Calculated properties

DFT (r2SCAN) run on (011)-oriented ZrCuCsSe3 surface (space group Cmcm) finished: surface energy = 0.36 J/m^2